DFT results

r2SCAN meta-GGA run on GaZnCu6 (space group Fm-3m) finished: formation energy = -0.09 eV/atom
r2SCAN meta-GGA run on FeMgLaH7 (space group R-3m) finished: volume = 9.3 Å³/atom
r2SCAN meta-GGA run on C15b Ni4MgCa finished: formation energy = -0.14 eV/atom
r²SCAN+rVV10 run on ThRu2P2 (space group I4/mmm) finished: net magnetic moment = 0.00 μB/atom
HSE06 hybrid DFT run on caesium metaborate (CsBO2) (space group C2) finished: calculated band gap = 5.24 eV
r2SCAN meta-GGA run on κ-AlCo3C finished: net magnetic moment = 0.57 μB/atom
DFT (PBE) run on Re3Mo9Zr4Y2 (space group P-3m1) finished: formation energy = -0.13 eV/atom
VASP (PBEsol) run on MgTe:Li ([Li] = 10^17.95 cm⁻³, growth temperature 1000 °C, anion share 1) finished: log10 of the solubility per cm³ = 21.48, supersaturation = -0.948 eV
DFT (PBEsol) run on Ga3La2 (space group Cmcm) finished: density = 6.58 g/cm³, states at Fermi level = 0.59 per eV per atom
DFT (PBE) run on TiMo2 (space group I4/mmm), (110) surface finished: surface energy = 2.44 J/m2
HSE06 hybrid DFT run on NiAs-type magnesium selenide (space group P63/mmc) finished: calculated band gap = 3.37 eV; vs expt.: MgSe (zincblende, F-43m): band gap 4.0 eV
r2SCAN meta-GGA run on strontium thioaluminate (SrAl2S4) (space group P21) finished: net magnetic moment = 0.00 μB/atom
the free ion's multiplets run on NaCl-type americium(II) oxide finished: free f ion's effective moment at 300 K = 1.1 μB
Our DFT code (r²SCAN) run on GaAs:Zn ([Zn] = 10^17.65 cm⁻³, growth temperature 500 °C, anion share 1) (remark: in holes, at the solubility limit) finished: log10 of the doping limit per cm³ = 19.65
RPBE run on Ru(0001)-supported Pt3Sn at a temperature of 150 °C finished: lowest exchange energy with the second layer = 1.20 eV
r2SCAN meta-GGA run on Th2CN (space group I41/amd), (101) surface finished: surface energy = 1.29 J/m2
r2SCAN meta-GGA run on ScMgHf (space group P-3m1) finished: formation energy = 0.01 eV/atom
VASP (PBEsol with hybrid band edges) run on crystal of GaS with cadmium doping of 10^17.7 per cm³, thermally annealed at 575 °C following 900 °C growth at anion share 1 under hydrogen at 10^−2 bar (remark: hydrogen from H2 or its compound with the anion, whichever gives it the lower chemical potential) finished: log10 of the holes per cm³ = 9.718, acceptor level = 0.566 eV, log10 of the solubility per cm³ = 17.38, supersaturation = 0.117 eV
r2SCAN meta-GGA run on rutile VO2 (space group P42/mnm) finished: calculated band gap = 0.00 eV; vs expt.: VO2 (phase not stated): band gap 0.61 eV (semiconducting phase, from analysis of transport data, electrical measurements)
r2SCAN meta-GGA run on Al7Th2Tb (space group Cmmm) finished: density = 6.28 g/cm³, states at Fermi level = 0.578 per eV per atom
DFT (PBE) run on SnLa3 (space group I4/mmm) finished: density = 6.91 g/cm³, energy above competing phases = 39 meV/atom, cohesive energy = 4.41 eV/atom, states at Fermi level = 1.39 per eV per atom
HSE (33% exact exchange) defect energies in mass action run on ZnTe:As ([As] = 10^16.75 cm⁻³, growth temperature 750 °C, anion share 0.35) finished: log10 of the holes per cm³ = 16.73, supersaturation = -0.948 eV
r2SCAN meta-GGA run on CaLuPt2 (space group Fm-3m) finished: volume = 20.0 Å³/atom
r²SCAN+rVV10 run on BaNaAs (space group P4/nmm) finished: density = 4.37 g/cm³, energy above competing phases = 23 meV/atom, cohesive energy = 3.20 eV/atom
DFT (PBE) run on H2N–Si(CH2)–S–Si–OH dimer on a surface strained by +0.5% finished: strain and crowding energy = 1.51 eV per dimer, ionisation energy = 4.12 eV
r²SCAN+rVV10, against HSE06's band edges run on Cd3Tl2Br8 (space group R-3m), In-on-Cd substitution (InCd) finished: defect's deepest level, from the nearer band edge = 1.66 eV, donor level below the conduction-band bottom = 1.66 eV, defect's acceptor level, above the valence-band top = 2.25 eV
VASP (PBEsol) run on CuAlS2, doped with 10^15 cm⁻³ Zn, grown at 500 °C with anion share 1 and copper share 1 finished: log10 of the holes per cm³ = 19.61, acceptor level = 0.215 eV, log10 of the compensating charge per cm³ = 13.42, supersaturation = -0.891 eV
r²SCAN+rVV10 run on indium trifluoride (InF3) (space group R-3c) finished: mean electron effective mass = 0.50 m_e
r2SCAN meta-GGA run on Sc2KF7 (110) surface (space group Cmmm), another cut of the same face (remark: perhaps lowered by a distortion) finished: surface energy = 1.30 J/m2
r²SCAN+rVV10 run on CuTe2Br (space group P21/c) finished: net magnetic moment = 0.00 μB/atom
the study of doping limits (r²SCAN, against HSE06's band edges) run on rock salt strontium monosulfide (space group Fm-3m) finished: p-type doping limit above the valence-band top = -0.39 eV, n-type doping limit below the conduction-band bottom = -1.42 eV
Our DFT code (r²SCAN) run on crystal of germanium grown at 900 °C with gallium impurities at a density of 10^20.6 cm⁻³ (remark: an upper limit) finished: log10 of the compensating charge per cm³ = 12